First-principles data

MACE-MPA-0 (machine-learned potential) run on Ga₂Al₂NSb₃ (Pm) (remark: without LO-TO splitting) finished: top zone-centre optical mode = 578 cm⁻¹
MACE-MPA-0 (machine-learned potential) run on NbSe₂ (I4₁/amd) finished: E_form = -0.58 eV per atom
PBE run on FeCo2Ni (P4/mmm) finished: total magnetic moment per atom = 1.60 Bohr magnetons per atom
PBEsol run on CaTiB₄C₄ (P4/m) finished: E_form = -0.24 eV per atom
PBEsol run on 3R-CuRhO₂, +0.8% [1-100] uniaxial strain (remark: doubtful) finished: hole effective mass (harmonic mean over directions) = 1.923 m0
PBEsol run on ScGaO₃ (R3c), +1% isotropic strain within the (0001) plane finished: energy difference ΔE with respect to the unstrained lattice = 2.616 meV per atom, average in-plane stress (tensile positive) = 3.856 GPa
LDA run on ordered AlTe₀.₅Se₀.₅ (P4/mmm) (remark: doubtful) finished: DOS within ~0.2 eV of E_F = 0.492 states/eV per atom, average v_F = 7.601 10⁵ m/s
PET-OMat-S (machine-learned potential) run on TaZn₂ (Cmmm) finished: compression modulus = 129 GPa